Calculated properties

crystal	case	functional	remark	²⁵Mg isotropic hyperfine coupling constant [MHz]	dipolar hyperfine constant b(²⁵Mg) with A∥ = a + 2b [MHz]
rock-salt magnesium monoxide	H interstitial complexed with the H interstitial, charge +1, spin 1/2, about D2h symmetry, nucleus: Mg with 6 O at 2.06 to 2.14 Å and 1 H at 2.31 Å, 2.14 Å from the atom with the most spin, mean of 4 alike	HSE06	this charge is never the stable one; the isotropic part lacks core polarization	0.98	-0.15